Computed values

Q: What does rSCAN give for cubic Ba2ZnTeO6 in Fm-3m (remark: doubtful: it includes the strain energy of another functional's geometry)?
A: The formation enthalpy is -2.22 eV per atom.